tantalum gallium carbide (Ta2GaC) in #160 by vdW-DF3-opt1 -> N(E) within ~0.4 eV of EF 0.320 states/eV per atom
Zr3SiC in #63 by PBEsol -> computed energy band gap 0.0 eV